Calculated properties

At the scalar-relativistic Hartree-Fock level, the molybdenum–thallium neutral-atom pair in isolation (lowest electronic state found, spin-unrestricted) (remark: unlike r2SCAN's) shows a twice the total spin projection (2S_z) at 1.3 Å of 3, a twice the total spin projection (2S_z) at 1.4 Å of 3, a twice the total spin projection (2S_z) at 1.8 Å of 5, a twice the total spin projection (2S_z) at 2.2 Å of 7, a twice the total spin projection (2S_z) at 2.4 Å of 7 and a twice the total spin projection (2S_z) at 2.6 Å of 7.
According to r2SCAN meta-GGA, a primary Si recoil in SiO<sub>2</sub> (silicon(IV) oxide) (α-quartz structure, bonded to 4 O, 180-atom cell at 0 K, kicked about 3° off the line of one of its bonds, towards that neighbour, 3° from pointing at a bonded neighbour, 109° from the c axis, on a line that passes 0.1 Å from the O atom 1.6 Å ahead, one trajectory after a recoil of 29.7 eV) (remark: not checked against measurements) has a maximum potential energy along the trajectory relative to the perfect crystal of 21.27 eV.